First-principles data

With r2SCAN+U+rVV10, we obtain for Tl2V2HBr5 (C2/m) a magnetic moment of 0.0 μB per atom. With r2SCAN+U, we obtain for AlFeLi$_2$O$_4$ (C222$_1$, #20) a magnetic moment of 0.0 μB per atom.